Computed values

the reaction CH3CH(CH3)OH* → CH3CH(CH3)O* + H* on Ru(0001) precovered with 1.3 dmpd per nm², 1.59 nm² cell, dmpd: 2,4-dimethylpentadienyl by rev-vdW-DF2 (remark: this method missed its lab check on clean surfaces' barriers) → Ea from the adsorbed reactant 0.57 eV
the reaction cyclo[C(C)CHCHCHCH]* → CHCHCHCHCC* on Rh(100) by r2SCAN+rVV10//rev-vdW-DF2 (remark: the same calculation in rev-vdW-DF2 missed its lab check) → Ea from the adsorbed reactant 0.80 eV
the reaction Al(acac)(CH3)* → Al(CH3)* + acac* on Mo(111), acac: acetylacetonate by RPBE//rev-vdW-DF2 → Ea from the adsorbed reactant 1.47 eV
reaction Ir(acac)(CO)₂* → Ir(acac)(CO)* + CO* on Ir(211) precovered with 6.6 CH₃ per nm², 1.82 nm² cell, acac: acetylacetonate by optB88-vdW//rev-vdW-DF2 (remark: the same calculation in rev-vdW-DF2 missed its lab check on clean surfaces' barriers) → Ea from the adsorbed reactant 0.08 eV, saddle-point energy with respect to the gaseous reactant -1.38 eV, ΔEa,app (covered − clean), with gas-phase reference states 2.86 eV